transition-state theory on PBEsol with r²SCAN+rVV10's prefactor predicts that a single indium adatom at the B-type step edge, with its triangular microfacet, on aluminum (111) (remark: the same calculation in r2SCAN+rVV10 missed its lab check on barriers; the prefactor is assumed, and may be tenfold off) has a rate per path of descending the step by exchange (25 °C) of 5.1e+09 s⁻¹, a rate per path of descending the step by exchange (100 °C) of 1.5e+10 s⁻¹ and a rate per path of descending the step by exchange (250 °C) of 5.1e+10 s⁻¹.
transition-state theory on PBEsol gives a single Hf adatom at a B step (with a triangular microfacet) of Ru(0001) (remark: the same calculation in r2SCAN+rVV10 missed its lab check on barriers; the search for paths was incomplete; a saddle lies slightly off the traced path; the prefactor is assumed, and may be tenfold off) a rate per path of descending the step by exchange (25 °C) of 0.54 s⁻¹, a rate per path of descending the step by exchange (100 °C) of 180 s⁻¹, a rate per path of descending the step by exchange (250 °C) of 130000 s⁻¹ and a rate per path of descending the step by exchange (400 °C) of 5.1e+06 s⁻¹.
transition-state theory on PBEsol gives the Cr monomer at an A step (square microfacet) on Rh(111) (remark: the same calculation in r2SCAN+rVV10 missed its lab check on barriers; the prefactor is assumed, and may be tenfold off) a rate per path of descending the step by exchange (25 °C) of 4.1e+06 s⁻¹, a rate per path of descending the step by exchange (100 °C) of 6.2e+07 s⁻¹, a rate per path of descending the step by exchange (250 °C) of 1.4e+09 s⁻¹ and a rate per path of descending the step by exchange (400 °C) of 7.7e+09 s⁻¹.
transition-state theory on PBEsol predicts that the Au monomer at an A step (square microfacet) on Hf(0001) (remark: the same calculation in r2SCAN+rVV10 missed its lab check on barriers; the prefactor is assumed, and may be tenfold off) has a rate per path of descending the step by exchange (25 °C) of 0.076 s⁻¹, a rate per path of descending the step by exchange (100 °C) of 35 s⁻¹, a rate per path of descending the step by exchange (250 °C) of 39000 s⁻¹ and a rate per path of descending the step by exchange (400 °C) of 1.9e+06 s⁻¹.
transition-state theory on RPBE predicts that a single Mg adatom at a densely packed step edge of Ni(100) (remark: the same calculation in r2SCAN+rVV10 missed its lab check on barriers; the prefactor is assumed, and may be tenfold off) has a rate per path of descending the step by exchange (25 °C) of 0.0021 s⁻¹, a rate per path of descending the step by exchange (100 °C) of 2.5 s⁻¹, a rate per path of descending the step by exchange (250 °C) of 8100 s⁻¹ and a rate per path of descending the step by exchange (400 °C) of 710000 s⁻¹.
transition-state theory on r²SCAN+rVV10 predicts that a single Cr adatom at a densely packed step edge of Pt(100) (remark: this method missed its lab check on barriers; the prefactor is assumed, and may be tenfold off) has a rate per path of descending the step by exchange (25 °C) of 6.2 s⁻¹, a rate per path of descending the step by exchange (100 °C) of 1500 s⁻¹, a rate per path of descending the step by exchange (250 °C) of 830000 s⁻¹ and a rate per path of descending the step by exchange (400 °C) of 2.7e+07 s⁻¹.
transition-state theory on RPBE with PBEsol's prefactor predicts that a single Au adatom at a close-packed step of V(110) (remark: the same calculation in r2SCAN+rVV10 missed its lab check on barriers; the program warned about an electronic state; the prefactor is assumed, and may be tenfold off) has a rate per path of descending the step by exchange (25 °C) of 200000 s⁻¹, a rate per path of descending the step by exchange (100 °C) of 4.4e+06 s⁻¹, a rate per path of descending the step by exchange (250 °C) of 1.5e+08 s⁻¹ and a rate per path of descending the step by exchange (400 °C) of 1.1e+09 s⁻¹.
transition-state theory on r²SCAN+rVV10 gives a single Sn adatom at a densely packed step edge of Mo(110) (remark: this method missed its lab check on barriers; the slab's magnetism may be an artefact; the prefactor is assumed, and may be tenfold off) a rate per path of descending the step by exchange (25 °C) of 4.6e-06 s⁻¹, a rate per path of descending the step by exchange (100 °C) of 0.016 s⁻¹, a rate per path of descending the step by exchange (250 °C) of 180 s⁻¹ and a rate per path of descending the step by exchange (400 °C) of 31000 s⁻¹.